Computed values

[r2SCAN+rVV10//rev-vdW-DF2] dissociation of adsorbed CH3CCH into adsorbed CH3CC and H on Mo/N-terminated β-Mo2N(001) (remark: not checked against measurements): Δ_rE for separately adsorbed species = 0.01 eV
[r²SCAN] amorphous InGaZnO4 of low density (5.53 g/cm³), O atom (bonded to 2 Ga and 1 Zn; to 1 In, 2 Ga and 1 Zn without the defect; 3.92 Å from the defect) at an O vacancy holding one H (charge -1; as H on metal; the missing O was bonded to 2 In and 1 Zn; nearest metals Zn at 1.7 Å, In at 1.7 Å, In at 2.3 Å, Zn at 3.2 Å and In at 3.3 Å) (remark: not checked against measurements; a learned potential made the glass; metals trap two of the electrons, and in HSE06 such forms are almost never as stable as charge +1; without the cell's charged background, about 0.2 eV higher per unit of positive charge; with the core hole its sign may differ): initial-state ΔBE(O 1s) vs. the O mean in the defect-free film = 0.54 eV, initial-state contribution to the O 1s binding energy shift, referenced to the same atom with no defect present = -0.11 eV
[ωB97X-D3(BJ)] gaseous LaF, name: lanthanum monofluoride: vibrational zero-point energy = 0.034 eV, harmonic frequency = 556 cm^-1
[harmonic transition-state theory on optB88-vdW//rev-vdW-DF2] reaction SiCl* + H* → HCl* + Si* on Rh(211) (remark: the same calculation in rev-vdW-DF2 missed its lab check on barriers; the path may rise further; only an estimate, as no saddle converged; a reactant or product has no intact minimum): log10 k_fwd (s⁻¹ per site, unit coverages) at 200 °C = -17.0, log10 k_fwd (s⁻¹ per site, unit coverages) at 300 °C = -11.5, log10 k_fwd (s⁻¹ per site, unit coverages) at 400 °C = -7.6
[PBE0-D3(BJ)/SMD//B3LYP-D4] the aqueous cleavage of the Si-Si bond of SiH2(OH)-SiH2BH3⁻ (a cluster model of boron-doped silicon) by HF, 3 further explicit waters, etchant at 1 mol/L, associative path (remark: this method missed its lab check; the change with temperature is unreliable): log10 of the Eyring rate constant per bond (s⁻¹) at 80 °C and 1 M etchant = -7.9
[HSE06 ΔSCF on r2SCAN+rVV10 geometries] GaN(0001) with 0.75 ML NH2 and 0.25 ML NH3 together capping every top Ga atom, surface N atom (bonded to 2 H and Ga; accepting 2 H bonds from N, donating 2 H bonds to N; level with the surface's top heavy atom; one of 9 alike) (remark: its lab check passed, but had no case like this; the slab has an unscreened polarization field; the slab's own field lowers the top's lines by roughly 0.2 eV against the substrate's): binding energy offset of the nitrogen 1s photoemission peak from the substrate's own peak = 0.84 eV
[HSE06] Si2N2O (Cmc21), N on O's site next to a vacancy of O, charge +2, spin 1/2, about Cs symmetry, nucleus: N with 3 Si at 1.71 to 1.73 Å, 2.67 Å from the atom with the most spin, mean of 2 alike: ¹⁴N Fermi contact hyperfine constant = 8.80 MHz, nitrogen-14 anisotropic hyperfine parameter (A∥ − a)/2 = 3.07 MHz, e²Qq/h (¹⁴N) = -1.95 MHz, η_EFG = 0.03, local spin population from Voronoi analysis = 0.053 electrons, net s-electron spin within the atom's projector augmented-wave sphere = 0.004 electrons
[LDA] Hf0.5Zr0.5O2:Ho (Pca2₁, 6.25% cation-site substitution, 1.56% of O sites vacant for charge balance), stress-free, one quasi-random Hf15Zr15Ho2O63 cell (remark: not checked against measurements): unit-cell edge length a = 5.208 angstrom, unit-cell dimension along the b axis = 5.012 angstrom, c-axis length = 5.041 angstrom
[HSE06 ΔSCF on r2SCAN+rVV10 geometries] amorphous HfO2 with a surface OH density of 6.7 nm⁻², Al atom (bonded to 3 Cl, and to O of the surface) of intact adsorbed AlCl3, coverage 0.84 per nm² (remark: its lab check passed, but had no case like this; one small patch, and a learned potential made the glass; its calibration, in a metal, may not carry over; a bond of the surface opens): E_B(Al 2p3/2) (adsorbate-free surface E_vac = 0, calibrated to one experimental line) = 79.50 eV
[RPBE//r2SCAN+rVV10] fluorinated α-Al2O3(0001) surface bearing 15.3 bridging F/nm², after 2.2 O/nm² were each substituted by 2 F, reaction O(surface) + F2(g) → 2 F(surface) + 1/2 O2(g), 1.37 nm² cell (remark: not checked against measurements; a rebuilt layer, which a real surface needn't reach): ΔE_r averaged over coverage from 0 to this value = -3.67 eV
[r²SCAN] HfZrO4 (Pc), Ag(i), an ordered alloy, in the lowest form on its migration path (remark: a rival form or path lies close; the supercell may bias an open shell's anisotropy; not checked against measurements): P_min (q = +2, E_F at VBM), lowest principal value of the elastic dipole tensor P_ij (P > 0 for expansion) = 19.3 eV, intermediate principal value of the elastic dipole tensor (positive = expansive) for charge state +2, Fermi level at the VBM = 22.2 eV, largest eigenvalue of the defect force-dipole tensor at charge +2, with the Fermi level at the valence band edge (positive when the defect expands the lattice) = 31.5 eV
[r²SCAN] Ge (Fd-3m), (111) extrinsic stacking fault (remark: not checked against measurements): fault energy per unit area = 72.7 mJ/m², unrelaxed fault energy = 76.4 mJ/m²